Relaxed structures from a DFT study of the solute Ag on the (110) surface of W (Im-3m); unreconstructed, with the step along [1-11], on the vicinal (5 4 -1) surface with terraces 11.6 Å wide, one Ag per 8.2 Å of step

They can include metastable forms, forms that only their symmetry keeps from distorting, and reference structures, such as a clean host or a free molecule. Many lattices were held, and may come from another functional.

A slab (1 Ag and 68 W atoms), relaxed in PBEsol with the first 33 atoms held:
69
Lattice="8.2008 0 0 0 11.8105 0 0 0 24.7" pbc="T T F"
W 0.911 7.592 5.492
W 3.645 7.592 5.492
W 6.378 7.592 5.492
W 1.822 10.123 5.979
W 4.556 10.123 5.979
W 7.29 10.123 5.979
W 0 0.844 6.466
W 2.734 0.844 6.466
W 5.467 0.844 6.466
W 0.911 3.374 6.954
W 3.645 3.374 6.954
W 6.378 3.374 6.954
W 1.822 5.905 7.441
W 4.556 5.905 7.441
W 7.29 5.905 7.441
W 0 8.436 7.928
W 2.734 8.436 7.928
W 5.467 8.436 7.928
W 0.911 10.967 8.415
W 3.645 10.967 8.415
W 6.378 10.967 8.415
W 1.822 1.687 8.902
W 4.556 1.687 8.902
W 7.29 1.687 8.902
W 0 4.218 9.389
W 2.734 4.218 9.389
W 5.467 4.218 9.389
W 0.911 6.749 9.876
W 3.645 6.749 9.876
W 6.378 6.749 9.876
W 1.822 9.28 10.363
W 4.556 9.28 10.363
W 7.29 9.28 10.363
W 0.002 -0.001 10.841
W 2.737 0.002 10.84
W 5.467 11.807 10.839
W 0.909 2.54 11.314
W 3.641 2.535 11.32
W 6.374 2.532 11.317
W 1.793 5.087 11.838
W 4.528 5.08 11.835
W 7.261 5.079 11.839
W 2.693 7.601 12.328
W 5.426 7.598 12.315
W 8.16 7.598 12.327
W 0.901 10.136 12.794
W 3.633 10.126 12.787
W 6.384 10.125 12.805
W 1.82 0.84 13.276
W 4.566 0.834 13.264
W 7.3 0.833 13.268
W 2.728 3.383 13.748
W 8.199 3.376 13.748
W 5.466 3.366 13.753
W 0.889 5.933 14.299
W 3.621 5.938 14.294
W 6.362 5.913 14.291
W 7.264 8.397 14.642
W 1.822 8.475 14.667
W 4.562 8.453 14.661
W 2.798 11.023 15.161
W 5.395 10.957 15.15
Ag 8.195 10.897 15.52
W 6.421 1.643 15.6
W 0.985 1.72 15.616
W 3.675 1.664 15.613
W 4.61 4.114 16.015
W 7.347 4.124 16.019
W 1.861 4.15 16.031

A slab (1 Ag and 68 W atoms), relaxed in PBEsol with the first 33 atoms held:
69
Lattice="8.2008 0 0 0 11.8105 0 0 0 24.7" pbc="T T F"
W 0.911 7.592 5.492
W 3.645 7.592 5.492
W 6.378 7.592 5.492
W 1.822 10.123 5.979
W 4.556 10.123 5.979
W 7.29 10.123 5.979
W 0 0.844 6.466
W 2.734 0.844 6.466
W 5.467 0.844 6.466
W 0.911 3.374 6.954
W 3.645 3.374 6.954
W 6.378 3.374 6.954
W 1.822 5.905 7.441
W 4.556 5.905 7.441
W 7.29 5.905 7.441
W 0 8.436 7.928
W 2.734 8.436 7.928
W 5.467 8.436 7.928
W 0.911 10.967 8.415
W 3.645 10.967 8.415
W 6.378 10.967 8.415
W 1.822 1.687 8.902
W 4.556 1.687 8.902
W 7.29 1.687 8.902
W 0 4.218 9.389
W 2.734 4.218 9.389
W 5.467 4.218 9.389
W 0.911 6.749 9.876
W 3.645 6.749 9.876
W 6.378 6.749 9.876
W 1.822 9.28 10.363
W 4.556 9.28 10.363
W 7.29 9.28 10.363
W 0.007 0.003 10.844
W 2.74 11.809 10.838
W 5.474 11.809 10.837
W 0.906 2.54 11.315
W 3.642 2.531 11.312
W 6.373 2.54 11.313
W 1.784 5.081 11.837
W 4.513 5.078 11.837
W 7.267 5.084 11.844
W 2.693 7.585 12.335
W 5.435 7.593 12.324
W 8.172 7.584 12.336
W 0.915 10.126 12.793
W 3.651 10.126 12.785
W 6.386 10.113 12.79
W 1.836 0.834 13.271
W 4.572 0.832 13.264
W 7.306 0.847 13.267
W 2.73 3.367 13.736
W 5.467 3.367 13.74
W 8.198 3.402 13.762
W 3.608 5.913 14.311
W 6.282 5.925 14.273
W 1.879 8.545 14.662
W 4.563 8.463 14.661
W 7.285 8.481 14.674
Ag 0.758 6.105 14.752
W 2.725 10.993 15.174
W 5.459 10.987 15.155
W 8.186 11.003 15.155
W 3.697 1.648 15.625
W 0.988 1.654 15.638
W 6.442 1.675 15.617
W 1.953 4.023 16.034
W 4.625 4.092 16.028
W 7.304 4.12 16.021

A slab (1 Ag and 68 W atoms), relaxed in PBEsol with the first 33 atoms held:
69
Lattice="8.2008 0 0 0 11.8105 0 0 0 24.7" pbc="T T F"
W 0.911 7.592 5.492
W 3.645 7.592 5.492
W 6.378 7.592 5.492
W 1.822 10.123 5.979
W 4.556 10.123 5.979
W 7.29 10.123 5.979
W 0 0.844 6.466
W 2.734 0.844 6.466
W 5.467 0.844 6.466
W 0.911 3.374 6.954
W 3.645 3.374 6.954
W 6.378 3.374 6.954
W 1.822 5.905 7.441
W 4.556 5.905 7.441
W 7.29 5.905 7.441
W 0 8.436 7.928
W 2.734 8.436 7.928
W 5.467 8.436 7.928
W 0.911 10.967 8.415
W 3.645 10.967 8.415
W 6.378 10.967 8.415
W 1.822 1.687 8.902
W 4.556 1.687 8.902
W 7.29 1.687 8.902
W 0 4.218 9.389
W 2.734 4.218 9.389
W 5.467 4.218 9.389
W 0.911 6.749 9.876
W 3.645 6.749 9.876
W 6.378 6.749 9.876
W 1.822 9.28 10.363
W 4.556 9.28 10.363
W 7.29 9.28 10.363
W 2.73 0.002 10.845
W 5.463 0.004 10.84
W 8.199 11.808 10.838
W 0.897 2.536 11.318
W 3.629 2.544 11.332
W 6.366 2.539 11.318
W 1.788 5.08 11.849
W 4.523 5.088 11.835
W 7.257 5.08 11.837
W 2.698 7.595 12.329
W 5.431 7.597 12.33
W 8.169 7.601 12.32
W 0.902 10.121 12.795
W 3.636 10.122 12.793
W 6.368 10.122 12.797
W 1.815 0.84 13.273
W 4.551 0.833 13.271
W 7.286 0.835 13.265
W 5.458 3.372 13.745
W 0 3.376 13.758
W 2.723 3.369 13.751
W 0.865 5.947 14.29
W 3.625 5.897 14.289
W 6.358 5.93 14.291
W 1.816 8.446 14.674
W 4.56 8.449 14.666
W 7.297 8.448 14.682
W 2.727 10.979 15.142
W 5.462 10.974 15.158
W 8.199 10.975 15.163
W 0.908 1.634 15.603
W 3.665 1.679 15.605
W 6.409 1.655 15.604
W 4.709 4.14 16.017
W 7.279 4.093 16.014
Ag 1.941 4.219 16.301

A slab (1 Ag and 69 W atoms), relaxed in PBEsol with the first 33 atoms held:
70
Lattice="8.2008 0 0 0 11.8105 0 0 0 24.7" pbc="T T F"
W 0.911 7.592 5.492
W 3.645 7.592 5.492
W 6.378 7.592 5.492
W 1.822 10.123 5.979
W 4.556 10.123 5.979
W 7.29 10.123 5.979
W 0 0.844 6.466
W 2.734 0.844 6.466
W 5.467 0.844 6.466
W 0.911 3.374 6.954
W 3.645 3.374 6.954
W 6.378 3.374 6.954
W 1.822 5.905 7.441
W 4.556 5.905 7.441
W 7.29 5.905 7.441
W 0 8.436 7.928
W 2.734 8.436 7.928
W 5.467 8.436 7.928
W 0.911 10.967 8.415
W 3.645 10.967 8.415
W 6.378 10.967 8.415
W 1.822 1.687 8.902
W 4.556 1.687 8.902
W 7.29 1.687 8.902
W 0 4.218 9.389
W 2.734 4.218 9.389
W 5.467 4.218 9.389
W 0.911 6.749 9.876
W 3.645 6.749 9.876
W 6.378 6.749 9.876
W 1.822 9.28 10.363
W 4.556 9.28 10.363
W 7.29 9.28 10.363
W -0.001 0 10.844
W 2.734 0 10.843
W 5.466 -0.001 10.844
W 0.9 2.54 11.318
W 3.633 2.538 11.317
W 6.369 2.538 11.319
W 1.789 5.084 11.843
W 4.533 5.076 11.826
W 7.264 5.086 11.847
W 2.699 7.602 12.328
W 5.436 7.601 12.323
W 8.17 7.603 12.33
W 0.898 10.132 12.79
W 3.635 10.123 12.802
W 6.364 10.119 12.8
W 1.82 0.84 13.273
W 4.554 0.838 13.276
W 7.285 0.839 13.273
W 2.717 3.373 13.756
W 5.454 3.374 13.754
W 8.186 3.375 13.76
W 0.891 5.933 14.33
W 3.652 5.913 14.258
W 6.368 5.928 14.297
W 1.813 8.482 14.686
W 4.552 8.451 14.698
W 7.286 8.451 14.673
W 2.723 10.983 15.174
W 5.448 10.982 15.165
W 8.186 10.98 15.159
W 0.933 1.642 15.623
W 3.671 1.672 15.621
W 6.396 1.671 15.617
W 1.855 4.103 16.042
W 7.327 4.129 16.033
W 4.596 4.167 16.04
Ag 2.791 6.717 16.676

A slab (1 Ag and 69 W atoms), relaxed in PBEsol with the first 33 atoms held:
70
Lattice="8.2008 0 0 0 11.8105 0 0 0 24.7" pbc="T T F"
W 0.911 7.592 5.492
W 3.645 7.592 5.492
W 6.378 7.592 5.492
W 1.822 10.123 5.979
W 4.556 10.123 5.979
W 7.29 10.123 5.979
W 0 0.844 6.466
W 2.734 0.844 6.466
W 5.467 0.844 6.466
W 0.911 3.374 6.954
W 3.645 3.374 6.954
W 6.378 3.374 6.954
W 1.822 5.905 7.441
W 4.556 5.905 7.441
W 7.29 5.905 7.441
W 0 8.436 7.928
W 2.734 8.436 7.928
W 5.467 8.436 7.928
W 0.911 10.967 8.415
W 3.645 10.967 8.415
W 6.378 10.967 8.415
W 1.822 1.687 8.902
W 4.556 1.687 8.902
W 7.29 1.687 8.902
W 0 4.218 9.389
W 2.734 4.218 9.389
W 5.467 4.218 9.389
W 0.911 6.749 9.876
W 3.645 6.749 9.876
W 6.378 6.749 9.876
W 1.822 9.28 10.363
W 4.556 9.28 10.363
W 7.29 9.28 10.363
W 0.002 11.809 10.844
W 2.734 11.808 10.845
W 5.467 11.808 10.843
W 0.902 2.538 11.317
W 3.635 2.537 11.316
W 6.368 2.539 11.316
W 1.79 5.081 11.841
W 4.526 5.082 11.844
W 7.257 5.085 11.843
W 2.71 7.59 12.309
W 5.442 7.6 12.33
W 8.168 7.599 12.33
W 0.904 10.119 12.804
W 3.639 10.119 12.799
W 6.37 10.121 12.799
W 1.822 0.84 13.277
W 4.548 0.834 13.274
W 7.279 0.852 13.259
W 2.718 3.372 13.755
W 5.448 3.375 13.755
W 8.184 3.377 13.756
W 0.89 5.922 14.302
W 3.624 5.926 14.302
W 6.361 5.927 14.311
W 1.843 8.423 14.664
W 7.298 8.449 14.702
W 4.569 8.452 14.673
W 2.723 10.982 15.202
W 5.443 10.979 15.17
W 8.154 11.004 15.17
W 0.948 1.663 15.626
W 3.673 1.656 15.627
W 6.406 1.657 15.613
W 1.879 4.123 16.029
W 4.611 4.128 16.027
W 7.339 4.121 16.029
Ag 1.137 9.475 17.08
